| Formula | Symmetry | Theory | Debye temperature (elastic) [K] |
|---|---|---|---|
| monoclinic lanthanum orthoantimonate (LaSbO4) | C2/c, no. 15 | DFT (PBEsol) | 430.5 |
| Hf2TaSn | Cmcm | DFT (PBEsol) | 244.9 |
| rhombohedral SnHgNa2Cl6 | R3, no. 146 | DFT (PBEsol) | 161.8 |
| orthorhombic Be4ZnS2Se3 | Imm2, no. 44 | DFT (PBEsol) | 456.5 |
| rhombohedral NaPCO | R-3, no. 148 | DFT (PBEsol) | 299.8 |
| NbCu | P4/mmm | DFT (r2SCAN) | 340.0 |
| orthorhombic ordered Ba0.5Ca0.5Ag2Si2 | Cmmm, no. 65 | hybrid DFT (HSE06) | 327.6 |
| Mg2CdSnTe4 | P2/m | SevenNet-0 (machine-learned potential) | 199.2 |
| tetragonal InCd2CuS4 | I-42m, no. 121 | HISS | 260.8 |
| rhombohedral SnNa2TeO6 | R-3, no. 148 | DFT (PBEsol) | 525.3 |
| orthorhombic WNbO4 | Cmmm, no. 65 | DFT (PBEsol) | 573.6 |
| trigonal Ba3O2Te | P-3m1, no. 164 | DFT (PBEsol) | 222.6 |